Simulation summary

According to TASK on r²SCAN geometries, Nb-doped InGaZnO4 (R3m, 6.25% of In sites, 7.7×10²⁰ cm⁻³) (crystal with Ga and Zn in separate layers, periodic array of neutral dopants, at the undoped r2SCAN lattice, site symmetry 3m, no spin-orbit coupling) (remark: not checked against measurements; another form is close in energy, and other methods may prefer it; dopant states pin the Fermi level, so the carrier count is an estimate) has a dopant scattering potential for electrons (rms matrix element times cell volume, between states 0.60 Å⁻¹ apart and 1.09 eV from the band edge) of 59 eV Å³.